DFT results

formula, space group, method, remark, result
Gd2SnAt2, P-3m1, r2SCAN+rVV10, -, Gd spin moment magnitude (with SOC) 7.07 μ_B
CdGaBr5, C2/c, r2SCAN+rVV10, -, formation enthalpy -0.91 eV per atom
La2Au5Zn3, Ibam, r²SCAN, -, calculated band gap with SOC 0.00 eV
LaTiNbO6, Pna21, HSE06, -, calculated bandgap 4.45 eV
Mg2Cu3Ge, P63/mmc, r²SCAN, -, mean Bader charge on magnesium atoms 1.59 e; mean Bader charge on copper atoms -0.72 e; mean Bader charge on germanium atoms -1.03 e
KCdPuTe3, Cmcm, r2SCAN+rVV10, -, hole effective density of states (Nv) at 300 K 6.8e+18 per cm³; energy offset ΔE to the next same-spin valence band 0.20 eV; E_VBM − E_VBM(opposite spin) 0.65 eV
LaTaS4, I41/amd, r2SCAN+rVV10 shifted to the HSE06 gap, -, calculated absorption onset relative to the band gap 0.49 eV; direct absorption onset at α = 10 μm⁻¹ 3.32 eV; α_dir(589 nm) 0.00 per μm; ideal solar conversion efficiency of a 0.5 micron thick PV cell without phonon-assisted absorption 4.3 %
C6H8ClCuN2, C2/c, r2SCAN+rVV10, -, in-plane electron effective mass 16 mₑ; me* (DOS) 13 mₑ; electron effective density of states (Nc) at 300 K 1.2e+21 per cm³; E_CB2 − E_CB1 0.00 eV; valence band DOS mass 20 mₑ; hole effective density of states (Nv) at 300 K 2.3e+21 per cm³
YMg2Pd4Sn, R-3m, r²SCAN, -, Fermi-level DOS including spin-orbit effects 0.27 per eV per atom
CdCr2PaO8, I-4m2, r2SCAN+U, -, n(Cd 4d) per atom summed over filled states 9.9; occupied Cd 4d band center relative to the valence band maximum -7.93 eV; n(Cr 3d) per atom summed over filled states 3.9; occupied Cr 3d band center relative to the valence band maximum -4.59 eV; n(Pa 6d) per atom summed over filled states 1.6; occupied Pa 6d band center relative to the valence band maximum -5.20 eV
NbICl3, Immm, r2SCAN + SOC, -, spin-splitting energy ΔE (VB) 0.00 meV; valence-band spin-splitting coefficient α 0.00 eV Å; SOC-induced conduction-band spin splitting 0.00 meV; conduction-band spin-splitting constant α 0.00 eV Å
Yb2Si5N8, Cc, r2SCAN shifted to the HSE06 gap, -, long-wavelength refractive index 2.14; high-frequency dielectric constant 4.56; refractive index at 589 nm 2.29; Δn (long-wavelength limit) 0.042; optical anisotropy Δn (589 nm) 0.081; direct absorption onset at α = 1 μm⁻¹ 2.29 eV
K2SrInCl5, Cmc21, r2SCAN+rVV10, -, occupied Cl 3p band center relative to the valence band maximum -2.45 eV
Ru3AlSi2, P4/mmm, r²SCAN, -, reflectance at 450 nm 40 %; reflectance at 550 nm 35 %; reflectance at 633 nm 28 %; reflectance at 650 nm 26 %
Rb2VI5, Cm, r2SCAN+U+rVV10, -, electron effective mass perpendicular to the ab plane 20 mₑ
Rb2KCeCl6, P21/c, r2SCAN+U, -, magnetic moment 0.10 μB per atom
TaCoZn, Cmcm, r²SCAN, -, imaginary part of the interband dielectric function at 3 eV 20; imaginary part of the interband dielectric function at 5 eV 11
La4B4Cl5, C2/m, r²SCAN, -, real part ε1 of the complex permittivity for 633 nm light 7.1; imaginary part of the relative permittivity at 633 nm 2.6
Y(IO3)3, P21/c, r²SCAN, -, formation enthalpy -1.05 eV per atom
K2MnBr4Cl2, I4/mmm, r2SCAN+U+rVV10, -, principal EFG component Vzz at the Cl site 18.4 ×10²¹ V/m²; asymmetry parameter of the electric field gradient at Cl 0.00; magnitude of the Cl quadrupole coupling constant 36.4 MHz; highest nuclear quadrupole resonance frequency of chlorine 18.2 MHz
In2Sb, P-3m1, r2SCAN+rVV10, "metallic, and in good metals electrons carry most of the heat", B/G 2.49; longitudinal speed of sound 3.07 km s⁻¹; S-wave velocity VS 1.57 km s⁻¹; average sound velocity 1.76 km s⁻¹; Debye characteristic temperature 172 K; minimum lattice contribution to the thermal conductivity 0.37 W m⁻¹ K⁻¹
K2UO2Br4, C2/m, r2SCAN+rVV10, -, energy above the hull (EAH) 0.0 meV per atom; crystal binding energy relative to isolated atoms 4.38 eV per atom; crystallographic density Dx 4.39 g/cm^3; ΔEf with SOC -2.219 eV per atom
CoMnS4, P21/c, r²SCAN, -, m(Co) 1.11 μ_B; m(Mn) -1.21 μ_B
Y2Zn5Al3, Ibam, r²SCAN, -, dNN(Zn–Al) 2.42 angstrom; Zn–Zn nearest-neighbor distance 2.49 angstrom; dNN(Y–Zn) 3.14 angstrom
Zr2InAl2, P4/mbm, r²SCAN, -, magnitude of the In quadrupole coupling constant 5.13 MHz; highest nuclear quadrupole resonance frequency of indium 0.854 MHz; principal EFG component Vzz at the Al site 1.69 ×10²¹ V/m²; asymmetry parameter of the electric field gradient at Al 0.96; magnitude of the Al quadrupole coupling constant 5.98 MHz; highest nuclear quadrupole resonance frequency of aluminum 1.59 MHz
Na2YF6, P-62m, r²SCAN, -, imaginary part of the interband dielectric function at 3 eV 0.01; imaginary part of the interband dielectric function at 5 eV 0.00
Ca3Pt4Si2, C2/m, r²SCAN, -, DOS(EF) 0.49 per eV per atom
Sr3Ag2Br8, C2/m, r2SCAN+rVV10, -, formation enthalpy -1.75 eV per atom
KFe2S3, Cmcm, r²SCAN, -, average atomic basin volume of potassium from Bader analysis 22.5 Å³; average atomic basin volume of iron from Bader analysis 11.7 Å³; average atomic basin volume of sulfur from Bader analysis 30.7 Å³
MgIn2SnO6, R3, r²SCAN, -, r2SCAN gap without SOC 2.50 eV
Ca2CoWO6, C2/m, r2SCAN+U shifted to the HSE06 gap, -, direct absorption onset at α = 1 μm⁻¹ 3.58 eV; calculated absorption onset relative to the band gap 0.41 eV; direct absorption onset at α = 10 μm⁻¹ 3.99 eV; α_dir(589 nm) 0.00 per μm; ideal solar conversion efficiency of a 0.5 micron thick PV cell without phonon-assisted absorption 1.0 %
Mg5Hf3, P4/mmm, r²SCAN, -, elastic stiffness constant C11 128 GPa; elastic stiffness constant C12 8.8 GPa; elastic stiffness constant C13 50.3 GPa; elastic stiffness constant C33 47.4 GPa; elastic stiffness constant C44 42.1 GPa; elastic stiffness constant C66 13.0 GPa